Calculated properties

We ran BLYP on a slab model of the (101) surface of ScY₃Mg₂ (about 14 Å thick ({301} on the underlying tetragonal axes)) and found that its electron work function is 2.09 eV.